[SevenNet-l3i5 (machine-learned potential)] RhCo in P-6m2: arithmetic mean of the Voigt and Reuss shear moduli = 73.86 GPa, VRH Young's modulus = 195.5 GPa, C11 = 269.1 GPa, C12 = 136.1 GPa, C13 = 123.3 GPa, C33 = 366.5 GPa
[DFT (PBEsol)] orthorhombic AuInCa₄N₂ in No. 38 (remark: doubtful: differences from other cells or methods may come from unequal k-meshes, smearings or other settings): arithmetic mean of the Voigt and Reuss shear moduli = 26.89 GPa, VRH Young's modulus = 69.22 GPa, VRH Poisson's ratio = 0.287, longitudinal sound velocity vl (polycrystalline) = 4.202 km s⁻¹, polycrystalline shear wave velocity = 2.297 km s⁻¹, Debye characteristic temperature from elastic data = 279.2 K
[SevenNet-0 (machine-learned potential)] hexagonal PbFeHf in No. 189: arithmetic mean of the Voigt and Reuss shear moduli = 26.53 GPa, VRH Young's modulus = 73.31 GPa, C11 = 161.8 GPa, C12 = 89.72 GPa, C13 = 72.80 GPa, C33 = 140.3 GPa
[DFT (PBEsol)] cubic perovskite cesium strontium trifluoride: arithmetic mean of the Voigt and Reuss shear moduli = 21.47 GPa, VRH Young's modulus = 55.47 GPa, C11 = 98.86 GPa, C12 = 17.23 GPa, C44 = 13.54 GPa, VRH Poisson's ratio = 0.292
[DFT-LDA] orthorhombic ordered Hg₀.₈Zn₀.₂Te in No. 44 (remark: doubtful): arithmetic mean of the Voigt and Reuss shear moduli = 16.60 GPa, VRH Young's modulus = 44.75 GPa, VRH Poisson's ratio = 0.348, longitudinal sound velocity vl (polycrystalline) = 3.005 km s⁻¹, polycrystalline shear wave velocity = 1.452 km s⁻¹, Debye characteristic temperature from elastic data = 153.4 K
[SevenNet-l3i5 (machine-learned potential)] rhombohedral ordered Al₀.₅In₁.₅O₃ in No. 146: arithmetic mean of the Voigt and Reuss shear moduli = 71.55 GPa, VRH Young's modulus = 187.4 GPa, maximum phonon frequency at Γ (simulation cell) = 613.7 cm⁻¹, mixing enthalpy with respect to R3̄c In₂O₃ and R3̄c Al₂O₃ = 43.27 meV atom⁻¹, VRH Poisson's ratio = 0.310, longitudinal sound velocity vl (polycrystalline) = 6.323 km s⁻¹
[PET-MAD-S 1.6 (machine-learned potential)] monoclinic MoW₂SiGe₅ in No. 5: arithmetic mean of the Voigt and Reuss shear moduli = 122.8 GPa, VRH Young's modulus = 298.1 GPa, maximum phonon frequency at Γ (simulation cell) = 356.3 cm⁻¹, mixing enthalpy with respect to C222 W₂MoSi₆ and C222 W₂MoGe₆ = 15.70 meV atom⁻¹
[SevenNet-l3i5 (machine-learned potential)] orthorhombic NiFeMg₂F₈ in No. 71: arithmetic mean of the Voigt and Reuss shear moduli = 38.98 GPa, VRH Young's modulus = 103.6 GPa, maximum phonon frequency at Γ (simulation cell) = 484.5 cm⁻¹, mixing enthalpy with respect to Cmmm MgNiF₄ and Cmmm MgFeF₄ = 3.149 meV atom⁻¹
[MACE-MPA-0 (machine-learned potential)] Ga2Te2Se in Cc: arithmetic mean of the Voigt and Reuss shear moduli = 15.26 GPa, VRH Young's modulus = 37.96 GPa, maximum phonon frequency at Γ (simulation cell) = 238.7 cm⁻¹, VRH Poisson's ratio = 0.243, longitudinal sound velocity vl (polycrystalline) = 2.982 km s⁻¹, polycrystalline shear wave velocity = 1.736 km s⁻¹
[PET-OMat-S (machine-learned potential)] monoclinic NiPdSi₂ in No. 11: arithmetic mean of the Voigt and Reuss shear moduli = 54.56 GPa, VRH Young's modulus = 146.2 GPa
[MACE-MPA-0 (machine-learned potential)] monoclinic CuAgCo in No. 11: arithmetic mean of the Voigt and Reuss shear moduli = 44.39 GPa, VRH Young's modulus = 118.5 GPa
[GFN1-xTB (tight binding)] monoclinic Al₃P₂As in No. 8: arithmetic mean of the Voigt and Reuss shear moduli = 34.96 GPa, VRH Young's modulus = 89.79 GPa, maximum phonon frequency at Γ (simulation cell) = 401.2 cm⁻¹
[PET-MAD-S 1.6 (machine-learned potential)] orthorhombic VSc₅ZrTe₂ in No. 38: arithmetic mean of the Voigt and Reuss shear moduli = 35.78 GPa, VRH Young's modulus = 90.41 GPa, maximum phonon frequency at Γ (simulation cell) = 285.3 cm⁻¹, mixing enthalpy with respect to P6̄2m Zr₆VTe₂ and P6̄2m Sc₆VTe₂ = -18.32 meV atom⁻¹, VRH Poisson's ratio = 0.263, longitudinal sound velocity vl (polycrystalline) = 4.674 km s⁻¹
[r2SCAN meta-GGA] trigonal ordered Mg₀.₅Zn₀.₅O in No. 156: arithmetic mean of the Voigt and Reuss shear moduli = 46.35 GPa, VRH Young's modulus = 124.9 GPa, C11 = 207.7 GPa, C12 = 116.0 GPa, C13 = 102.1 GPa, C33 = 180.4 GPa
[DFT (PBEsol)] rhombohedral Ga₂InScO₆ in No. 146: arithmetic mean of the Voigt and Reuss shear moduli = 75.74 GPa, VRH Young's modulus = 199.5 GPa, maximum phonon frequency at Γ (simulation cell) = 635.6 cm⁻¹, mixing enthalpy with respect to R3c ScGaO₃ and R3c InGaO₃ = 4.497 meV atom⁻¹, VRH Poisson's ratio = 0.317, longitudinal sound velocity vl (polycrystalline) = 6.824 km s⁻¹
[MACE-MPA-0+D3(BJ) (machine-learned potential)] tetragonal cadmium(II) selenide in No. 129: arithmetic mean of the Voigt and Reuss shear moduli = 9.76 GPa, VRH Young's modulus = 24.95 GPa, C11 = 48.01 GPa, C12 = 37.24 GPa, C13 = 15.82 GPa, C33 = 11.19 GPa; vs experimental value: CdSe (P63mc): shear modulus 15.3 GPa, Young's modulus 42 GPa